{"formula": "KI2", "sg": "C2/m, no. 12", "xc": "DD-r2SCANH", "computed band gap [eV]": 3.9}